Calculated properties

the aqueous cleavage of the Si-B bond of SiH2(OH)-BH3⁻ (a cluster model of boron-doped silicon) by HF with H3O⁺ (extra explicit H2O: 3, etchant: 1 mol/L, preassociated, pathway: direct, no adduct) was studied in DLPNO-CCSD(T)/CBS//B3LYP-D4 plus ωB97M-V/SMD solvation (remark: this method missed its lab check; the change with temperature is unreliable), where its log10(k_Eyring/s⁻¹) per bond at 80 °C with 1 mol/L pre-associated etchant equals 1.7.
the Si-Si bond rupture of Si(OH)2-Si under attack by F⁻ (with NH4⁺) in aqueous solution, on an edge of a ten-atom cage of silicon with H caps, as on a (100) face (cluster model) (associative mechanism, 3 additional explicit waters, preformed etchant complex at 1 mol/L) was studied in LC-ωPBE-D3(BJ)/SMD//B3LYP-D4 (remark: this method missed its lab check; the change with temperature is unreliable), where its log10(k_Eyring/s⁻¹) per bond at 80 °C with 1 mol/L pre-associated etchant equals 3.6.
Within r²SCAN-D4/SMD//B3LYP-D4, the cleavage of the Ti–O bond by H3PO4 in water for the Ti(OH)2F-OTi(OH)3 cluster model of TiO2 (pathway with the entering group first bound to the metal, at 1 M etchant with 3 more explicit waters) (remark: this method missed its lab check; the change with temperature is unreliable; the vibrations don't confirm a saddle; the metal has fewer neighbors than in many solids, so may react far more easily than its film; the metal may hold too few waters; ωB97M-V's barriers on metals are below measured ones; forms with a further bridge, which can be much lower, were left out) is found to have a decadic logarithm of the Eyring–Polanyi rate per bond in s⁻¹ at 80 °C with etchant at 1 mol dm⁻³ of 5.8 and a decadic logarithm of the Eyring–Polanyi rate per bond in s⁻¹ at 160 °C with etchant at 1 mol dm⁻³ of 6.9.
Within DLPNO-CCSD(T)/CBS//B3LYP-D4 plus ωB97M-V/SMD solvation, the aqueous cleavage of the Si-Si bond of SiH(OSiH3)(SiH3)-SiH3 (a cluster model of silicon's native oxide) by acid hydrolysis with H3O⁺ (3 further explicit waters, etchant at 1 mol/L, direct path with no adduct) (remark: this method missed its lab check; the change with temperature is unreliable; probably too high, as the hydronium must stay beside the bond) is found to have a decadic logarithm of the Eyring–Polanyi rate per bond in s⁻¹ at 80 °C with etchant at 1 mol dm⁻³ of -15.5 and a decadic logarithm of the Eyring–Polanyi rate per bond in s⁻¹ at 160 °C with etchant at 1 mol dm⁻³ of -12.2.
Within PBE0-D3(BJ)/SMD//B3LYP-D4, the reaction of the SiO2 model cluster Si(OH)F2-OSi(OH)3 with two molecules of HF in water that breaks the Si–O bond (associative mechanism, 3 additional explicit waters, preformed etchant complex at 1 mol/L) (remark: this method missed its lab check; the change with temperature is unreliable) is found to have a log10(k_Eyring/s⁻¹) per bond at 80 °C with 1 mol/L pre-associated etchant of 5.9.
Within PBE0-D3(BJ)/SMD//B3LYP-D4, the aqueous oxidation of the Si-Si bond of SiH(OSiH3)(SiH3)-SiH3 (a cluster model of silicon's native oxide) by H2SO5 (3 extra explicit H2O, preassociated etchant at 1 mol/L, multistep oxidation) (remark: this method missed its lab check; the change with temperature is unreliable) is found to have a log10(k_Eyring/s⁻¹) per bond at 80 °C with 1 mol/L pre-associated etchant of -4.0 and a log10(k_Eyring/s⁻¹) per bond at 130 °C with 1 mol/L pre-associated etchant of -3.0.
Within r²SCAN-D4/SMD//B3LYP-D4, the aqueous cleavage of the Al-N bond of Al(OH)2(H2O)-NHAl(OH)2(H2O) (a cluster model of AlN) by H3PO4 (3 further explicit waters, etchant at 1 mol/L, a path on which the metal first binds the new group) (remark: this method missed its lab check; the metal has fewer neighbors than in many solids, so may react far more easily than its film; the metal may hold too few waters; ωB97M-V's barriers on metals are below measured ones; forms with a further bridge, which can be much lower, were left out) is found to have a decadic logarithm of the Eyring–Polanyi rate per bond in s⁻¹ at 25 °C with etchant at 1 mol dm⁻³ of 3.4.
Within r²SCAN-D4/SMD//B3LYP-D4, the oxidation of the Si–H bond in SiF3-H by H2SO5 in aqueous solution (3 extra explicit H2O, preassociated etchant at 1 mol/L, multistep oxidation) (remark: this method missed its lab check; the change with temperature is unreliable) is found to have a log10(k_Eyring/s⁻¹) per bond at 80 °C with 1 mol/L pre-associated etchant of 4.0 and a log10(k_Eyring/s⁻¹) per bond at 130 °C with 1 mol/L pre-associated etchant of 4.0.
the aqueous cleavage of the Si-Sb bond of SiF3-SbH2 (a cluster model of antimony-doped silicon) by water (model with 3 extra explicit waters, reacting associatively in pure water) was studied in LC-ωPBE-D3(BJ)/SMD//B3LYP-D4 (remark: this method missed its lab check; the change with temperature is unreliable), where its log10 of the per-bond transition state theory rate in s⁻¹ at 80 °C in pure H2O equals 2.9 and its log10 of the per-bond transition state theory rate in s⁻¹ at 160 °C in pure H2O equals 3.4.
the aqueous oxidation of the Si-P bond of SiH2(OH)-PH2 (a cluster model of phosphorus-doped silicon) by H2O2 with HF (3 extra explicit H2O, preassociated etchant at 1 mol/L, multistep oxidation) was studied in r²SCAN-D4/SMD//B3LYP-D4 (remark: this method missed its lab check; the change with temperature is unreliable), where its log10(k_Eyring/s⁻¹) per bond at 80 °C with 1 mol/L pre-associated etchant equals 4.4.
Within r²SCAN-D4/SMD//B3LYP-D4, the cleavage of the In–N bond by H3PO4 in water for the InCl2(H2O)-NHIn(OH)2(H2O) cluster model of InN (pathway with the entering group first bound to the metal, at 1 M etchant with 3 more explicit waters) (remark: this method missed its lab check; the change with temperature is unreliable; the metal has fewer neighbors than in many solids, so may react far more easily than its film; the metal may hold too few waters; ωB97M-V's barriers on metals are below measured ones; forms with a further bridge, which can be much lower, were left out) is found to have a decadic logarithm of the Eyring–Polanyi rate per bond in s⁻¹ at 80 °C with etchant at 1 mol dm⁻³ of 2.7 and a decadic logarithm of the Eyring–Polanyi rate per bond in s⁻¹ at 160 °C with etchant at 1 mol dm⁻³ of 4.6.
Within PBE0-D3(BJ)/SMD//B3LYP-D4, B–O bond scission via acidic hydrolysis with H3O⁺(aq) in the B(OH)2–OSi(OH)3 cluster model of borosilicate glass (extra explicit waters: 4, etchant: 1 M, mechanism: associative) (remark: this method missed its lab check; the change with temperature is unreliable; probably too high, as the hydronium must stay beside the bond) is found to have a decadic logarithm of the Eyring–Polanyi rate per bond in s⁻¹ at 80 °C with etchant at 1 mol dm⁻³ of 2.1 and a decadic logarithm of the Eyring–Polanyi rate per bond in s⁻¹ at 160 °C with etchant at 1 mol dm⁻³ of 2.1.
the reaction of H2O2 with Zr(OH)3–OZr(OH)3 (model compound for ZrO2) in water that cleaves the Zr–O linkage but not the reagent's O–O bond (pathway with the entering group first bound to the metal, at 1 M etchant with 3 more explicit waters) was studied in PBE0-D3(BJ)/SMD//B3LYP-D4 (remark: this method missed its lab check; the change with temperature is unreliable; the metal has fewer neighbors than in many solids, so may react far more easily than its film; the metal may hold too few waters; ωB97M-V's barriers on metals are below measured ones; forms with a further bridge, which can be much lower, were left out), where its decadic logarithm of the Eyring–Polanyi rate per bond in s⁻¹ at 80 °C with etchant at 1 mol dm⁻³ equals 5.8.
Within PBE0-D3(BJ)/SMD//B3LYP-D4, the Si-N bond-breaking step in wet etching of SiCN (modeled by the SiF3-N(CH3)SiH3 cluster) by liquid water (model with 3 extra explicit waters, reacting associatively in pure water) (remark: this method missed its lab check; the change with temperature is unreliable; ωB97M-V's Si-N barriers are far below those from measured etch rates) is found to have a log10 of the per-bond transition state theory rate in s⁻¹ at 80 °C in pure H2O of 4.8 and a log10 of the per-bond transition state theory rate in s⁻¹ at 160 °C in pure H2O of 4.8.
the aqueous cleavage of the Si-As bond of SiH2(OH)-AsH2 (a cluster model of arsenic-doped silicon) by acid hydrolysis with H3O⁺ (3 further explicit waters, etchant at 1 mol/L, associative path) was studied in PBE0-D3(BJ)/SMD//B3LYP-D4 (remark: this method missed its lab check; the change with temperature is unreliable; probably too high, as the hydronium must stay beside the bond), where its decadic logarithm of the Eyring–Polanyi rate per bond in s⁻¹ at 80 °C with etchant at 1 mol dm⁻³ equals 0.3 and its decadic logarithm of the Eyring–Polanyi rate per bond in s⁻¹ at 160 °C with etchant at 1 mol dm⁻³ equals 0.9.
the aqueous cleavage of the Si-C bond of Si(OH)3-C6H5 (a cluster model of a low-k film, as made or after a plasma) by OH⁻ (3 further explicit waters, etchant at 1 mol/L, associative path) was studied in r²SCAN-D4/SMD//B3LYP-D4 (remark: this method missed its lab check; the change with temperature is unreliable; B3LYP-D4 and ωB97M-V disagree, so the saddle may be misplaced), where its decadic logarithm of the Eyring–Polanyi rate per bond in s⁻¹ at 80 °C with etchant at 1 mol dm⁻³ equals -5.0.